O vacancy near the SiO₂/4H-SiC(11̄00) interface, 2-coordinated site (all Si) in amorphous SiO₂, 5.5 Å away from interface 2 / HSE (remark: one site in one model; a metastable level; this method missed its lab check) / +2/+1 CTL referenced to the 4H-SiC VBM 1.11 eV / +2/+1 transition level below the CBM of 4H-SiC 2.03 eV / (+2/+1) charge transition level above the a-SiO₂ VBM 3.46 eV / CTL (+2/+1) depth below the a-SiO₂ CBM 4.01 eV
rutile TiO2 with 1 Mg for Ti and 1 O vacancy in 8 formula units, lowest arrangement found, stress-free, space group Cm, the ideal rutile cell's axes a ≤ b, single domain at 0 K and fixed strain / GGA-PBEsol (remark: the same calculation in r2SCAN+rVV10 missed its lab check; the cell is polar, so this may be a frozen ferroelectric's response; undoped rutile TiO2 comes out much too soft) / smallest eigenvalue of the static dielectric tensor 71.8 / median eigenvalue of the static permittivity tensor ε_s 99.3 / largest principal static dielectric constant 142
interstitial O atom in the vicinity of the a-HfO₂/a-InGaZn₄O₇ interface, 1.9 Å deep in the a-HfO₂ layer measured from interface 1, with bonds to 2 Hf and 1 O when charged +2, and to 4 Hf when charged -2 / r²SCAN (remark: one site in one model; the glass itself may hold the carrier; the same calculation in HSE06 missed its lab check) / (+1/0) charge transition level above the a-InGaZn₄O₇ VBM 0.27 eV / (0/-2) charge transition level above the a-InGaZn₄O₇ VBM 0.85 eV
SiH₃SiH₂SiH₂* → SiH₂SiH₂* + SiH₃* on Si-terminated PtSi(011) (b < a < c) / rev-vdW-DF2 / r‡(Si–Si), breaking bond 2.56 angstrom / abs(ν_imag) at the TS, rigid slab 170 1/cm / transition-state net Bader charge of the adsorbate 0.21 e / zero-point energy contribution to the forward activation barrier -0.04 eV